Crystal; Space group; Theory; Atomic volume [Å3/atom]
YAu2Tl; Fm-3m, No. 225; DFT-r2SCAN; 21.8